Within ωB97M-V//ωB97X-D3(BJ), dissociative ionization of gaseous MoBr2(CO)4 into MoBr(CO)4 + Br⁺ + 2 e⁻ by electron impact (remark: not checked against measurements) is found to have a thermodynamic threshold (T = 0 K) of 14.36 eV.
the gas-phase electron-impact dissociative ionization e + GeClBr → GeBr⁺ + Cl + 2e was studied in CCSD(T)//ωB97X-D3(BJ) (remark: not checked against measurements), where its thermodynamic threshold (T = 0 K) equals 11.27 eV.
the gas-phase electron-impact dissociative ionization e + TaCl4(OCH2CF3) → TaCl3(OCH2CF3)⁺ + Cl + 2e was studied in PBE0-D3(BJ)//ωB97X-D3(BJ) (remark: not checked against measurements), where its thermodynamic threshold (T = 0 K) equals 10.53 eV.
Within PBE0-D3(BJ)//ωB97X-D3(BJ), the gas-phase DI process e⁻ + TiF(OH)3 → 2e⁻ + TiF(OH)2⁺ + OH (remark: not checked against measurements) is found to have a thermodynamic threshold (T = 0 K) of 12.34 eV.
the gas-phase ion-pair formation e⁻ + MePO3H2 → CH3PO2OH⁺ (rearranged) + H⁻ + e⁻ (parent molecule: methylphosphonic acid) was studied in CCSD(T)//ωB97X-D3(BJ) (remark: not checked against measurements), where its thermodynamic threshold (T = 0 K) equals 11.91 eV.
the gas-phase dissociative electron attachment e⁻ + InBr3(SMe2) → InBr2(SMe2) + Br⁻ was studied in r²SCAN-D4//ωB97X-D3(BJ) (remark: not checked against measurements), where its thermodynamic threshold (T = 0 K) equals 0.05 eV.
the gas-phase electron-impact dissociative ionization e + AlF2(NH2) → AlF(NH2)⁺ + F + 2e was studied in B2GP-PLYP-D3(BJ)//ωB97X-D3(BJ) (remark: not checked against measurements), where its thermodynamic threshold (T = 0 K) equals 14.32 eV.
Within ωB97M-V//ωB97X-D3(BJ), the gas-phase dissociative ionization e⁻ + TaCl2(NMe2) → TaCl2⁺ + NMe2 + 2 e⁻ (remark: not checked against measurements; a ground state's spin is unsure; spin-contaminated) is found to have a thermodynamic threshold (T = 0 K) of 11.82 eV.
dissociative electron ionization of gaseous Fe(allyl) to Fe⁺, an allyl radical and 2 electrons was studied in ωB97M-V//ωB97X-D3(BJ) (remark: not checked against measurements; a ground state's spin is unsure), where its thermodynamic threshold (T = 0 K) equals 9.16 eV.
the gas-phase electron-impact dissociative ionization e + CuO2 → CuO⁺ + O + 2e was studied in PBE0-D3(BJ)//ωB97X-D3(BJ) (remark: not checked against measurements; the double hybrid and the other functionals disagree; a ground state's spin is unsure), where its thermodynamic threshold (T = 0 K) equals 12.00 eV.
the gas-phase dissociative ionization e⁻ + SnMeI3 → SnI3⁺ + CH3 + 2 e⁻ was studied in ωB97M-V//ωB97X-D3(BJ) (remark: not checked against measurements), where its thermodynamic threshold (T = 0 K) equals 10.39 eV.
dissociative ionization of gaseous BrCN into CN + Br⁺ + 2 e⁻ by electron impact (parent molecule: cyanogen bromide) was studied in ωB97M-V//ωB97X-D3(BJ), where its thermodynamic threshold (T = 0 K) equals 15.66 eV.